formula  symmetry  case  functional  remark  result
LaBrI2  -  S substituting for Br in a sheet, 1 in 8  HISS  -  theoretical ε(lowest unoccupied) − ε(highest occupied) 2.006 eV; total spin moment per cell 1 Bohr magnetons; maximum site-projected spin moment 0.741 Bohr magnetons
SnSiGe2  Pm  neutral Ge-on-Si antisite (next to 4 Ge), 32-atom cell  LAK  -  theoretical ε(lowest unoccupied) − ε(highest occupied) 0.089 eV
AuBaSbTe3  P21/m, monoclinic  neutral Sb on the Te site (next to 3 Au, 2 Ba and 1 Sb), 24-atom cell  mTASK  -  theoretical ε(lowest unoccupied) − ε(highest occupied) 0.000 eV
Sn3Ge3Si10  Cm  neutral Sn vacancy (next to 3 Ge and 1 Sn), 32-atom cell  r2SCAN+rVV10  -  theoretical ε(lowest unoccupied) − ε(highest occupied) 0.000 eV
VAg3S3Se  R3m, rhombohedral  substitutional Cd impurity at the Ag site, 1 in 12  DFT (PBEsol)  -  theoretical ε(lowest unoccupied) − ε(highest occupied) 0.177 eV
orthorhombic PdSe2  -  substitutional Hf impurity at the Pd site, 1 in 8  MS1  -  theoretical ε(lowest unoccupied) − ε(highest occupied) 0.000 eV
SnPt3SeS7  Cm, monoclinic  substitutional Au impurity at the Pt site (site 3 of 3), 16.7% Au  r2SCAN+D3(BJ)  -  theoretical ε(lowest unoccupied) − ε(highest occupied) 0.000 eV
α-As2Te3  C2/m, monoclinic  substitutional vanadium impurity at the Te site (site 3 of 3), 1 in 18  MS2  doubtful: the moment doesn't fit the electron count, so bands are partly filled on this k-mesh  theoretical ε(lowest unoccupied) − ε(highest occupied) 0.000 eV